Task: estimate the r²SCAN with semicore states result for the 24 In atoms in amorphous InGaZnO4 (defect-free, quenched sample 5) (remark: such values missed their lab check, which had only other elements; a learned potential made the glass).
Answer: mean absolute ¹¹⁵In quadrupolar coupling constant C_Q over all sites 201 MHz, mean absolute ¹¹⁵In quadrupolar coupling constant C_Q over the 12 sites coordinated by 5 O atoms 194 MHz and mean absolute ¹¹⁵In quadrupolar coupling constant C_Q over the 11 sites coordinated by 6 O atoms 204 MHz

Task: estimate the PBE0-D3(BJ) result for the gas-phase reaction GeI2 → GeI + I.
Answer: Ge-L bond length in the reactant (L = leaving ligand, bound through I) 2.554 angstrom, total WMBO to the leaving ligand 1.19, relaxed force constant of the breaking bond 145 N/m, net Bader charge on the leaving group in the reactant -0.39 e and non-ZPE-corrected dissociation energy to fragments in their unrelaxed geometries 302 kJ mol⁻¹

Task: estimate the r²SCAN+rVV10 result for the reaction O-[C4H12NSi]* + MoO2Cl2 → O-MoOCl2(O[C4H12NSi])* at a full inhibitor layer of bis(dimethylamino)dimethylsilane (bound by SiMe2(NMe2)2 + H* → SiC4H12N* + C2H7N; 0.7 per nm²) on methyl-terminated amorphous SiO₂ with residual OH (2.8 Si-CH₃ and 1.4 OH per nm²), a model of SiOCH (1.45 nm² supercell) (remark: not checked against measurements; from a constrained structure, not a true saddle; one patch of a glass that a learned potential made; the slab may have a lower form).
Answer: transition-state energy relative to the separated reactants 1.18 eV and barrier height measured from the adsorbed state 1.68 eV

Task: estimate the harmonic transition-state theory on optB88-vdW//rev-vdW-DF2 result for the elementary step Co(CH₂CHCH₂)(CO)* + * → Co(CO)* + CH₂CHCH₂* on Co(0001) (remark: the same calculation in rev-vdW-DF2 missed its lab check on barriers; DFT didn't follow the whole path).
Answer: base-10 logarithm of the forward reaction rate constant in s⁻¹ at 200 °C 6.8, base-10 logarithm of the forward reaction rate constant in s⁻¹ at 300 °C 7.7, base-10 logarithm of the forward reaction rate constant in s⁻¹ at 400 °C 8.4 and log10(k_rev/s⁻¹) at 300 °C, per site at unit coverages 8.8